r2SCAN meta-GGA predicts that Cu3 Mn1 S2 Te2 (Cmm2, #35) has an average volume per atom of 22.3 Å3/atom.
r2SCAN meta-GGA gives Ag4 In1 Sc2 (R-3m, #166) an average volume per atom of 19.2 Å3/atom.